First-principles data

Task: estimate the HSE06 result for Cu4Si [I4/m].
Answer: enthalpy of formation -0.1 eV per atom

Q: What does BEEF-vdW give for AgCuPO3 [Pc]?
A: The m_e* is 1.94 m_0.

Q: What does LDA give for TaNaI6 [C2/m] (+2% biaxial strain in (010), no Poisson relaxation)?
A: The computed smallest direct gap is 1.003 eV.

Task: estimate the LDA result for CoPS [Pmn21] (remark: doubtful: it includes the strain energy of another functional's geometry).
Answer: structural energy difference relative to the Pca21 form 15.12 meV/atom

Q: What does PBEsol give for Re2NbSe2Te4 [P3m1]?
A: The net magnetic moment μ is 0.1 μB/atom.

Task: estimate the r2SCAN result for InZn2La [Cmcm].
Answer: lattice constant a 4.772 Å, b-axis length 11.00 Å, length of lattice vector c 6.779 Å, theoretical density 7.178 g/cc, average nearest-neighbor distance 2.785 Å and d_min(In–any atom) 2.883 Å

Q: What does LDA give for MgTi3Ru4 [R-3m] (+1% biaxial strain in the (0001) plane)?
A: The electronic density of states near the Fermi level (within about 0.2 eV) is 0.662 states/eV per atom.

Q: What does M06-SX give for Cr3Sn2Te8 [C2/m]?
A: The net magnetic moment μ is 0.7 μB/atom.

Q: What does v2-sregTM give for VLuF6 [Fm-3m] (remark: doubtful: the average over energy may be far from the value at the Fermi level itself, and can even change the other way)?
A: The electronic density of states near the Fermi level (within about 0.2 eV) is 0.928 states/eV per atom.

Q: What does WC give for AuCa2P [R3m]?
A: The computed smallest direct gap is 0.685 eV.

Task: estimate the HSE06 result for Au2InSn [P4/mmm].
Answer: computed bandgap 0.0 eV

Task: estimate the PBEsol result for WCdZnCaO6 [R3].
Answer: m_e* 1.48 m_0